First-principles data

ordered In0.5Ga0.5P0.5Sb0.5 (#17) (in the InAlPSb lattice) was studied in r²SCAN, where its average nearest-neighbor distance ⟨d_NN⟩ equals 2.532 Å and its mean bond length between the Ga site and its 4 nearest neighbours equals 2.543 Å.
Within PET-OMat-S (machine-learned potential), ordered In0.5Ga2.5BSb4 (#160) is found to have a volume per atom of 28 Å^3/atom.
SrPt2P2 (#139) was studied in r²SCAN, where its ρ_calc equals 10.03 g/cm^3, its average nearest-neighbor distance ⟨d_NN⟩ equals 2.572 Å, its unit cell dimension a equals 4.305 Å, its c equals 9.648 Å and its mean bond length between the Pt site and its 4 nearest neighbours equals 2.489 Å.
Ta3MgN (#63) was studied in GGA-PBEsol, where its DOS within ~0.2 eV of E_F equals 0.367 states/eV per atom, its Hill-averaged shear modulus G_H equals 100.3 GPa, its aggregate Young's modulus Y (VRH) equals 254.8 GPa, its Poisson's ratio from the Hill-averaged bulk and shear moduli equals 0.270, its longitudinal wave speed c_L in a polycrystal equals 5.023 km/s and its v_t (polycrystal) equals 2.820 km/s.